Calculated properties

Formula & System & Method & Remark & Ground-state Bader charge of Si [e] & Bader charge on Si in the core-hole state, including the charge of the hole [e] & Adsorbate Bader electron gain in the core-hole state (overstates charge transfer) \\
\hline
silanol-terminated SiO$_{2}$ (α-cristobalite, (101) face) with 4.9 single ≡Si–OH sites per nm² & Si atom (in C2H6NSi; bonded to H, N and C, and to O of the surface) of the adsorbed product of the step O-SiH(NMe2)2* → O-SiH(NMeCH2)* + HNMe2 (earlier: SiH(NMe2)3 binds at O-H and loses NMe2 as HNMe2), 0.61 nm⁻² coverage & r²SCAN on r²SCAN+rVV10 geometries & the product may have lower forms & 2.86 & 2.47 & 0.25 \\